Computed values

| Crystal | Symmetry | System | Method | Remark | Result |
|---|---|---|---|---|---|
| P1 Pd1 Sr1 | I4_1md, #109 | (100) surface, 6.3 Å thick film | PBEsol+DMFT | - | largest persistent d-electron local moment in the paramagnet 0.046 Bohr magnetons; max. d-shell μ_inst 0.787 Bohr magnetons; m*/m_band 1.013 |
| Bi1 Mn1 Na1 | P4/nmm, #129 | substitutional Ge on the Bi site (Ge_{Bi}), site fraction 1/8 | PBEsol+DMFT | - | largest persistent d-electron local moment in the paramagnet 4.619 Bohr magnetons; max. d-shell μ_inst 4.663 Bohr magnetons |
| N4 Nb1 Ti1 W2 | Amm2, #38 | substitutional C on the N site (C_{N}) (next to 2 Nb, 1 Ti and 3 W), site fraction 1/12 | PBEsol+DMFT | - | largest persistent d-electron local moment in the paramagnet 0.077 Bohr magnetons; max. d-shell μ_inst 1.587 Bohr magnetons |
| Bi1 O4 Ru1 | Cmcm, #63 | - | PBEsol+DMFT | - | largest persistent d-electron local moment in the paramagnet 0.734 Bohr magnetons; max. d-shell μ_inst 1.787 Bohr magnetons; m*/m_band 1.671 |
| A-site-ordered spinel CuGaCr4S8 | - | - | PBEsol+DMFT | not the ground state | largest persistent d-electron local moment in the paramagnet 3.096 Bohr magnetons; max. d-shell μ_inst 3.307 Bohr magnetons |
| Ag2 F6 Pd1 | P-31m, #162 | - | PBEsol+DMFT | - | largest persistent d-electron local moment in the paramagnet 0.136 Bohr magnetons; max. d-shell μ_inst 1.193 Bohr magnetons |
| Mn3AlB4 | Pmmm | neutral Al-on-B antisite (3-fold site), 32-atom cell | PBEsol+DMFT | - | largest persistent d-electron local moment in the paramagnet 1.122 Bohr magnetons; max. d-shell μ_inst 2.117 Bohr magnetons |
| Cu1 Ga1 Mn1 | P-62m, #189 | substitutional Cd on the Ga site (Cd_{Ga}), site fraction 1/9 | PBEsol+DMFT | - | largest persistent d-electron local moment in the paramagnet 3.224 Bohr magnetons; max. d-shell μ_inst 3.431 Bohr magnetons |